{"formula": "SnS-type SnSiSSe monolayer with Si and Se on top and Sn and S on the bottom", "case": "relaxed from a polar start", "xc": "r2SCAN+rVV10", "remark": "not checked against measurements; another form is lower than the polar one", "minimum bond length d(Sn–S) for Sn in 5-fold coordination [Å]": 2.61, "longest Sn–S bond distance at the 5-coordinate Sn site [Å]": 3.48, "Sn-Se distance for Sn with 5 neighbors [Å]": 2.72, "Si-S distance for Si with 3 neighbors [Å]": 2.29, "Si-Se distance for Si with 3 neighbors [Å]": 2.49}